{"compound": "diamond-cubic Ge", "space_group": "Fd-3m", "system": "As on Ge's site next to a vacancy of Ge, at the measured lattice, charge 0, spin 1/2, about Cs symmetry, nucleus: Ge with 4 Ge at 2.44 to 2.49 Å, 5.85 Å from the atom with the most spin, mean of 2 alike", "method": "PBEsol on HSE06 geometries", "remark": "probably depends on the cell's size; sensitive to the k-mesh; rough, as it's sensitive to the k-mesh; the isotropic part lacks core polarization", "isotropic ⁷³Ge hyperfine coupling a [MHz]": -6.95, "axial ⁷³Ge hyperfine coupling b (A∥ = a + 2b) [MHz]": -1.88}